Calculated properties

O vacancy with added H near the amorphous La2O3/amorphous HfO2 interface (0.5 Å into the amorphous HfO2 from interface 1) was studied in HSE06 hybrid DFT (remark: one site in one model; this method missed its lab check), where its isotropic 177Hf hyperfine parameter at the most spin-polarized atom in charge state 0 equals 6.8 MHz.